Simulation summary

With r2SCAN+rVV10, we obtain for an isolated slab with 6 metal-atom layers built from bulk P21/c ZrO2 in the (010) orientation (with 4 H2O taken up on each face per 27 Å² cell) (remark: not checked against measurements) a cation sublattice layer spacing L1–L2 (L1 at the surface, both faces averaged) of 2.626 Å, a cation sublattice layer spacing L2–L3 (L1 at the surface, both faces averaged) of 2.619 Å and a cation sublattice layer spacing L3–L4 (L1 at the surface, both faces averaged) of 2.617 Å.
With r2SCAN+rVV10, we obtain for a substrate-free Hf0.5Zr0.5O2 film 5 cation layers thick, cut parallel to the (112) plane of the tetragonal P42/nmc crystal (indexed on a 3.6 × 3.6 × 5.2 Å cell, Hf and Zr in alternate planes, bare) (remark: not checked against measurements; the film left that phase as it relaxed, and what it became depends on the search) a cation sublattice layer spacing L1–L2 (L1 at the surface, both faces averaged) of 1.530 Å and a cation sublattice layer spacing L2–L3 (L1 at the surface, both faces averaged) of 1.919 Å.
Calculations on a free-standing (0001) film of 4 cation layers cut from layered hexagonal (P63/mmc) ZnO (indexed on a 3.4 × 3.4 × 4.4 Å cell, bare) with r2SCAN+rVV10 (remark: not checked against measurements) yield a cation sublattice layer spacing L1–L2 (L1 at the surface, both faces averaged) of 2.174 Å and a cation sublattice layer spacing L2–L3 (L1 at the surface, both faces averaged) of 2.249 Å.
Calculations on a free-standing (010) film of 2 cation layers cut from polar orthorhombic (Pca21) HfO2 (polar axis c, with 2 H2O taken up on each face per 26 Å² cell) with r2SCAN+rVV10 (remark: not checked against measurements) yield a cation sublattice layer spacing L1–L2 (L1 at the surface, both faces averaged) of 2.304 Å.
With r2SCAN+rVV10, we obtain for an isolated slab of 5 cation layers cleaved from bulk rutile TiO2 (P42/mnm) along the (101) plane (bare) (remark: not checked against measurements) a cation sublattice layer spacing L1–L2 (L1 at the surface, both faces averaged) of 2.362 Å and a cation sublattice layer spacing L2–L3 (L1 at the surface, both faces averaged) of 2.520 Å.
With r2SCAN+rVV10, we obtain for a free-standing (001) film of 7 cation layers cut from rutile (P42/mnm) GeO2 (bare) (remark: not checked against measurements) a cation sublattice layer spacing L1–L2 (L1 at the surface, both faces averaged) of 1.091 Å, a cation sublattice layer spacing L2–L3 (L1 at the surface, both faces averaged) of 1.637 Å and a cation sublattice layer spacing L3–L4 (L1 at the surface, both faces averaged) of 1.391 Å.
With r2SCAN+rVV10, we obtain for a free-standing (110) film of 10 cation layers cut from zinc blende (F-43m) AlN (indexed on a 4.4 × 4.4 × 4.4 Å cell, 2×2 cell, with 5 H2O taken up on each face per 54 Å² cell) (remark: not checked against measurements) a cation sublattice layer spacing L1–L2 (L1 at the surface, both faces averaged) of 1.628 Å, a cation sublattice layer spacing L2–L3 (L1 at the surface, both faces averaged) of 1.509 Å, a cation sublattice layer spacing L3–L4 (L1 at the surface, both faces averaged) of 1.558 Å, a cation sublattice layer spacing L4–L5 (L1 at the surface, both faces averaged) of 1.534 Å and a cation sublattice layer spacing L5–L6 (L1 at the surface, both faces averaged) of 1.549 Å.
With r2SCAN+rVV10, we obtain for a free-standing β-Ga2O3 (100) slab (C2/m phase) with 6 cation layers (indexed on a 12.2 × 3.0 × 5.8 Å cell, 2×1 cell, with 2 HCl taken up on each face per 35 Å² cell) (remark: not checked against measurements) a cation sublattice layer spacing L1–L2 (L1 at the surface, both faces averaged) of 2.981 Å, a cation sublattice layer spacing L2–L3 (L1 at the surface, both faces averaged) of 2.989 Å and a cation sublattice layer spacing L3–L4 (L1 at the surface, both faces averaged) of 2.967 Å.